First-principles data

Compound	Symmetry	Case	Theory	Remark	Substitutional energy [eV]
Nb₂MoCN₂	#156	Sb-on-Nb substitution (SbNb) (next to 3 C and 3 N), 1/8 substitution	r²SCAN-L	doubtful: it includes the strain energy of another functional's geometry	5.2
Ta₂WN₃	#143	Hf-on-W substitution (HfW), 1/6 substitution	r²SCAN+SOC	-	-4.7
Y₂RuNi₃Ga₄	#115	Al-on-Ga substitution (AlGa) (site 2 of 3), 1/16 substitution	HSE06	-	-0.1
Y₂CoIn₈	#65	Lu-on-Y substitution (LuY), 1/6 substitution	r2SCAN	-	0.4